Computed values

r2SCAN+rVV10 predicts that H [P6₃/mmc] has a formation energy of 0.00 eV/atom.
r2SCAN+U gives MnHfO3 [Pnma] a formation energy of -3.09 eV/atom.
r2SCAN+rVV10 gives CdIrTe₂Cl [Pca2₁] a formation energy of -0.60 eV/atom.
r2SCAN gives MgTiB [P6₃/mmc] (spin-restricted) a formation energy of -0.52 eV/atom.
r2SCAN predicts that RbAuF₄ [Pm-3m] has a formation energy of -1.91 eV/atom.
HSE06 gives β-Y2Si2O7 [C2/m] a formation energy of -3.38 eV/atom.
PBE gives Zr₂TiAl₂Si₄ [Cmcm] a formation energy of -0.57 eV/atom.
PBE predicts that delafossite CuCoO₂ [R-3m] has a formation energy of -0.87 eV/atom.
r2SCAN gives MgAu2F8 [P-1] a formation energy of -1.90 eV/atom.
r2SCAN gives Sr₂MnOsO₆ [C2/m] a formation energy of -2.32 eV/atom.
r2SCAN predicts that K₂CO₃ [P-62m] has a formation energy of -1.89 eV/atom. As measured, K2CO3 (P21/c) has a formation enthalpy of -1151 kJ/mol (298 K).
PBE predicts that Hf₅IrAu₄ [P4/n] has a formation energy of -0.55 eV/atom.
r2SCAN predicts that CsAg₃O₄ [P4/mmm] has a formation energy of -0.40 eV/atom.
r2SCAN predicts that Ra3Dy4O9 [P-62c] (no spin) has a formation energy of -3.38 eV/atom.
r2SCAN+U+rVV10 gives MoReCl₇ [Cmc2₁] a formation energy of -0.96 eV/atom.
r2SCAN+U gives NaCa2Fe2O5 [C2] a formation energy of -2.28 eV/atom.
r2SCAN gives ZrB₃ [R-3m] a formation energy of -0.40 eV/atom.
r2SCAN predicts that CaCuGe [P6₃/mmc] (spin-restricted) has a formation energy of -0.48 eV/atom.
PBE gives Li₂AlCrS₄ [P-3m1] a formation energy of -1.13 eV/atom.
r2SCAN gives CdFeMo₂O₈ [I-4] a formation energy of -1.86 eV/atom.
r2SCAN predicts that NaLiLa2O4 [I-4m2] has a formation energy of -2.89 eV/atom.
PBE predicts that TiBF [Cmcm] has a formation energy of -1.69 eV/atom.
r2SCAN predicts that Cs3Cu2AuSb2 [C2/m] has a formation energy of -0.39 eV/atom.
r2SCAN+rVV10 gives TaSBr3 [P-1] a formation energy of -1.05 eV/atom.